When cobalt metal (space group Fm$\bar{3}$m) (in shear on (111) along [-1-12], other stresses relaxed) is calculated with DFT-r2SCAN (remark: past the first instability in PBEsol), the shear stress (true) at 17.5% applied shear strain is 15.0 GPa, the shear stress (true) at 18.6% applied shear strain is 15.2 GPa, the shear stress (true) at 19.2% applied shear strain is 15.1 GPa, the shear stress (true) at 20.1% applied shear strain is 14.8 GPa and the shear stress (true) at 21% applied shear strain is 14.4 GPa.